First-principles data

[HSE06 (partly with r2SCAN force constants) + T-matrix and Boltzmann transport] 4H-silicon carbide, sodium incorporated on the carbon sublattice (NaC), 4H polytype, C(h) site, +2 charge state, 1 unpaired electron, off-site Na akin to an interstitial adjacent to a vacancy, 1×10^20 cm⁻³ defects, no phonon–carrier scattering, T=300 K, RTA solution of the BTE (remark: the same calculation in r2SCAN missed its lab check on dopants that give free carriers; the defect's scattering is probably a little low; leaves out scattering by the defect's spin or reorientation; may not be converged in the phonon mesh; from a small supercell, whose images affect the defect strongly; rough, as a distortion around the defect is nearly unstable): frequency at which the cumulative κ_L reaches 50% of its total = 3.5 THz, phonon MFP Λ at κ_cum/κ_L = 50% = 440 nm